Calculated properties

a test of r²SCAN's magnetic order (no splitting calculated) run on LiNd2RuO6 in P21/c finished: mean altermagnetic splitting in HSE06 = 0.000 eV